Simulation summary

4H-SiC in P63mc, interstitial Si, net spin 1 μB at charge -1 and 0 μB at charge -2 by r2SCAN (remark: one charge is never the lowest (negative U); this method missed its lab check) => E(-/2-) - E_VBM 2.48 eV, E_CBM - E(-/2-) 0.13 eV
monoclinic hafnium(IV) oxide, substitutional Cd impurity at the Hf site by DD-RSH-CAM => E(0/2-) - E_VBM 1.93 eV, E_CBM - E(0/2-) 4.85 eV
monoclinic InAl7N8 in Cm, substitutional As impurity at the Al site, ordered-alloy cell, site 2a, N coordination number 4, mean interatomic distance to these N atoms 1.91 Å by r²SCAN with HSE06 band edges (remark: the host's gap may be too narrow) => E(2+/0) - E_VBM 2.81 eV, E_CBM - E(2+/0) 1.72 eV
B4C in Cm, interstitial Al by r²SCAN with HSE06 band edges (remark: a lower state may be missing; a charge may not be stable; the host's gap may be too narrow) => E(2+/+) - E_VBM 1.70 eV, E_CBM - E(2+/+) 2.09 eV
an adatom of Ni on free-standing monolayer 2H-MoSe2 by HSE06 (remark: such values missed their lab check) => E(+/0) - E_VBM 0.79 eV, donor ionization energy (+/0) 1.18 eV, absolute (+1/0) transition level (vacuum level = 0) -4.93 eV
N on O's site in amorphous In-Zn oxide (In:Zn = 2:1), at an O site originally bonded to Zn at 1.94 Å, Zn at 2.03 Å, In at 2.19 Å, In at 2.20 Å by r2SCAN (remark: a learned potential made the glass; not checked against measurements, and a related check on crystals missed; one site in one model; in a larger cell the conduction band may take its electrons) => E(+/-) - E_VBM 0.54 eV
Hf-substitutional W in freestanding ML 1T-HfS2 by HSE06 (remark: such values missed their lab check) => E(2+/+) - E_VBM 0.23 eV, E_CBM - E(2+/+) 1.95 eV, absolute (+2/+1) transition level (vacuum level = 0) -6.83 eV, E(+/0) - E_VBM 0.78 eV, donor ionization energy (+/0) 1.41 eV, absolute (+1/0) transition level (vacuum level = 0) -6.28 eV
cubic scandium sesquioxide, O vacancy, most stable configuration of each charge state by HSE06 (remark: not checked against measurements) => E(2+/+) - E_VBM 3.45 eV, pressure dependence of the (+2/+1) level above EV, d(ET − EV)/dP -16 meV/GPa, pressure derivative of the (+2/+1) level depth below the conduction-band minimum 24 meV/GPa
HfZrO4 in Pc, vacancy of O, an ordered alloy, in its lowest form at each charge by HSE06 (remark: its two charges lie on unlike sites or axes; not checked against measurements) => E(+/0) - E_VBM 3.86 eV, pressure dependence of the (+1/0) level above EV, d(ET − EV)/dP -6 meV/GPa, pressure derivative of the (+1/0) level depth below the conduction-band minimum 17 meV/GPa
Mg on B's site in free-standing monolayer h-BN by dielectric-dependent range-separated hybrid r²SCAN (remark: such values missed their lab check) => E(+/0) - E_VBM 1.17 eV, absolute (+1/0) transition level (vacuum level = 0) -6.68 eV, acceptor ionization energy (0/-) 3.15 eV, absolute (0/-1) transition level (vacuum level = 0) -4.69 eV
Si substitutional at the S site of freestanding single-layer 2H-MoS2 by r²SCAN+rVV10 (remark: such values missed their lab check) => E(2+/+) - E_VBM -0.65 eV, E_CBM - E(2+/+) 2.42 eV, absolute (+2/+1) transition level (vacuum level = 0) -6.81 eV, E(+/0) - E_VBM -0.34 eV, donor ionization energy (+/0) 2.11 eV, absolute (+1/0) transition level (vacuum level = 0) -6.50 eV
B-ditantalum pentoxide, substitutional Cu impurity at the Ta site by DD-RSH-CAM (remark: less sure for a partly filled d or f shell; this method missed its lab check) => E(2+/+) - E_VBM 1.84 eV, E_CBM - E(2+/+) 3.81 eV, E(+/0) - E_VBM 2.10 eV, donor ionization energy (+/0) 3.56 eV, E(0/3-) - E_VBM 2.40 eV, E_CBM - E(0/3-) 3.25 eV
monolayer puckered GeSe (free-standing) containing Ga_Ge by dielectric-dependent range-separated hybrid r²SCAN (remark: such values missed their lab check) => E(+/0) - E_VBM 0.77 eV, donor ionization energy (+/0) 1.88 eV, absolute (+1/0) transition level (vacuum level = 0) -4.74 eV, acceptor ionization energy (0/-) 1.38 eV, E_CBM - E(0/-) 1.27 eV, absolute (0/-1) transition level (vacuum level = 0) -4.13 eV
interstitial Sb in organosilicate glass (SiCOH) with a CH3/Si ratio of 2/3, ground-state site in each structural model, averaged over models by r²SCAN+rVV10 on r²SCAN geometries (remark: not checked against measurements; the glass is a bond-switching model) => E(2+/+) - E_VBM 0.31 eV, E(+/0) - E_VBM 2.50 eV, acceptor ionization energy (0/-) 4.66 eV
substitutional S on the W site of freestanding single-layer Janus WSSe (2H phase) by dielectric-dependent range-separated hybrid r²SCAN (remark: such values missed their lab check) => E(+/0) - E_VBM 0.50 eV, donor ionization energy (+/0) 2.26 eV, absolute (+1/0) transition level (vacuum level = 0) -5.62 eV, acceptor ionization energy (0/-) 1.76 eV, E_CBM - E(0/-) 1.00 eV, absolute (0/-1) transition level (vacuum level = 0) -4.36 eV
monoclinic indium gallium zinc oxide in P2/m, Hf–Li complex (Hf_In–Li_Zn), ordered cation arrangement, most stable geometry at each charge q by HSE06 (remark: not checked against measurements) => E(+/0) - E_VBM 0.27 eV, pressure dependence of the (+1/0) level above EV, d(ET − EV)/dP -20 meV/GPa, pressure derivative of the (+1/0) level depth below the conduction-band minimum 43 meV/GPa
diamond-cubic germanium in Fd-3m, K on a lattice site by DD-RSH-CAM (remark: an unsure finite-size correction; a charge may not be stable; not converged with the cell's size; spin-orbit coupling matters here, and is left out; this method missed its lab check) => E(-/2-) - E_VBM 0.49 eV, E_CBM - E(-/2-) 0.22 eV, E(2-/3-) - E_VBM 0.64 eV, E_CBM - E(2-/3-) 0.07 eV
cubic yttrium sesquioxide in Ia-3, substitutional C impurity at the Y site, 24d Wyckoff site with 6 oxygen neighbors, average site–O distance 2.28 Å by r²SCAN with HSE06 band edges (remark: the host's gap may be too narrow; this method missed its lab check) => E(+/-) - E_VBM 3.55 eV, E_CBM - E(+/-) 2.10 eV
Mg on Sn's site in free-standing monolayer 1T-SnS2 by r²SCAN+rVV10 (remark: the same atoms are lower as another defect; such values missed their lab check) => E(2+/+) - E_VBM -0.38 eV, E_CBM - E(2+/+) 2.33 eV, absolute (+2/+1) transition level (vacuum level = 0) -7.49 eV, E(+/0) - E_VBM 0.17 eV, donor ionization energy (+/0) 1.78 eV, absolute (+1/0) transition level (vacuum level = 0) -6.94 eV
Ti adatom on freestanding monolayer 1T-PtS2 by dielectric-dependent range-separated hybrid r²SCAN (remark: the same atoms are lower as another defect; such values missed their lab check) => E(2+/0) - E_VBM 0.59 eV, E_CBM - E(2+/0) 2.57 eV, absolute (+2/0) transition level (vacuum level = 0) -6.68 eV
an adatom of Au on free-standing monolayer SnSe (puckered) by rev-vdW-DF2 (remark: such values missed their lab check) => E(+/-) - E_VBM 0.52 eV, E_CBM - E(+/-) 0.49 eV, absolute (+1/-1) transition level (vacuum level = 0) -4.01 eV
wurtzite aluminium nitride, substitutional Sr impurity at the Al site, most stable configuration of each charge state by HSE06 (remark: not checked against measurements) => acceptor ionization energy (0/-) 1.30 eV, pressure dependence of the (0/-1) level above EV, d(ET − EV)/dP 5 meV/GPa, pressure derivative of the (0/-1) level depth below the conduction-band minimum 39 meV/GPa
YAl3N4 in Cm, interstitial Co, an ordered alloy by G0W0@r²SCAN + r²SCAN relaxation energies (remark: a lower state may be missing; less sure for a partly filled d or f shell; the host's gap may be too narrow; not converged with the cell's size; not checked against measurements) => acceptor ionization energy (0/-) 3.38 eV
Ga on S's site in free-standing monolayer 2H-WS2 by r²SCAN+rVV10 (remark: such values missed their lab check) => E(-/2-) - E_VBM 2.53 eV, E_CBM - E(-/2-) -0.55 eV, absolute (-1/-2) transition level (vacuum level = 0) -3.42 eV
As2Se3 in C2/m, interstitial Zn by HSE06 (remark: a lower state may be missing; this method missed its lab check) => E(2+/0) - E_VBM 0.47 eV, E_CBM - E(2+/0) 0.55 eV
tetragonal zirconium(IV) oxide, substitutional Ni impurity at the Zr site by G0W0@r²SCAN + r²SCAN relaxation energies (remark: less sure for a partly filled d or f shell; a charge may not be stable; the host's gap may be too narrow; not converged with the cell's size; not checked against measurements) => E(5+/4+) - E_VBM 0.69 eV
ZrSiO4 in I41/amd, As on Si's site by HSE06 (remark: the host's gap may be too narrow; this method missed its lab check) => E(+/-) - E_VBM 4.38 eV, E_CBM - E(+/-) 2.07 eV
wurtzite beryllium monoxide, Ni interstitial by G0W0@r²SCAN + r²SCAN relaxation energies (remark: a lower state may be missing; less sure for a partly filled d or f shell; a charge may not be stable; the host's gap may be too narrow; a doubtful quasiparticle; not converged with the cell's size; not checked against measurements) => acceptor ionization energy (0/-) 9.32 eV
ferroelectric lithium metatantalate in R3c, W interstitial by HSE06 (remark: a lower state may be missing; spin-orbit coupling matters here, and is left out; less sure for a partly filled d or f shell; the host's gap is unsure; the guest may have taken a host atom's site; this method missed its lab check) => E(5+/4+) - E_VBM 3.39 eV, E_CBM - E(5+/4+) 2.10 eV, E(4+/3+) - E_VBM 3.86 eV, E_CBM - E(4+/3+) 1.63 eV
Ni adatom on freestanding monolayer 1T-SnSe2 by r²SCAN+rVV10 + SOC (remark: such values missed their lab check) => E(2+/+) - E_VBM -0.59 eV, E_CBM - E(2+/+) 1.67 eV, absolute (+2/+1) transition level (vacuum level = 0) -6.89 eV, E(+/0) - E_VBM 0.40 eV, donor ionization energy (+/0) 0.68 eV, absolute (+1/0) transition level (vacuum level = 0) -5.90 eV
wurtzite CdS in P63mc, Ti on Cd's site by r²SCAN+rVV10 with HSE06 band edges (remark: less sure for a partly filled d or f shell; this method missed its lab check) => E(2+/+) - E_VBM 1.12 eV, E_CBM - E(2+/+) 1.11 eV, E(+/0) - E_VBM 1.99 eV, donor ionization energy (+/0) 0.24 eV
alpha-aluminum(III) oxide in R-3c, substitutional P impurity at the Al site, total magnetic moment 0 μB for q = -2 and 1 μB for q = -3 by r2SCAN (remark: one charge is never the lowest (negative U); this method missed its lab check) => E(2-/3-) - E_VBM 6.45 eV, E_CBM - E(2-/3-) 0.71 eV